1. clean W(110) vs. hydroxylated m-ZrO₂(1̄11) with 4.5 bridging OH/nm², initial uptake of tetrakis(dimethylamido)hafnium with no inhibitor, gas-phase precursor at a pressure of 10 Pa: transition-state theory on r2SCAN+rVV10 (no better than guessing on published processes) (remark: this method missed its lab check on sticking probabilities; first steps on ideal surfaces, not a film's selectivity; this approach missed its lab check on selectivity; uptake on W(110) may be too high; uptake on ZrO2 may be too high) log10 of the uptake selectivity for W(110) over ZrO₂ (ratio of rates) at 150 °C 0.0, log10 of the uptake selectivity for W(110) over ZrO₂ (ratio of rates) at 250 °C 0.0, log10 of the uptake selectivity for W(110) over ZrO₂ (ratio of rates) at 350 °C 0.0